First-principles data

Crystal, System, Theory, Remark, Result
low-density amorphous InGaZnO₄ (4.75 g/cm³), "O atom (bonded to 3 In; 3.35 Å from the defect) at an O vacancy (charge +2; the missing O was bonded to 3 In; nearest metals In at 2.2 Å, In at 2.3 Å, In at 2.6 Å, Ga at 3.3 Å and Zn at 3.7 Å)", r²SCAN, "not checked against measurements; a learned potential made the glass; includes a lasting rearrangement of the glass; without the cell's charged background, about 0.2 eV higher per unit of positive charge; with the core hole its sign may differ", "initial-state O 1s core-level binding energy shift relative to the O average in the defect-free film 0.25 eV; O 1s binding energy shift without final-state effects, relative to the same atom in the absence of the defect 0.38 eV"
a-SiO₂ (4.1 OH/nm²), "C atom (in C3H8HfN; bonded to 3 H and N) of the adsorbed product of the step O-H* + (O)2Hf(NEtMe)2* → (O)3Hf(NEtMe)* + HNEtMe (earlier: Hf(NEtMe)4 binds at O-H and loses NEtMe as HNEtMe, then the grafted group loses NEtMe as HNEtMe to another O-H), adsorbed at an areal density of 0.69/nm²", r2SCAN on r2SCAN+rVV10 geometries, "one small patch, and a learned potential made the glass; the surface is metastable, as it has a lower form; the product may have lower forms", "Q_Bader of C (ground state) 0.39 e; Bader charge on C in the core-hole state, including the charge of the hole -0.75 e; Bader electrons gained by the adsorbate upon core-hole creation (overestimates the charge transfer) 0.14"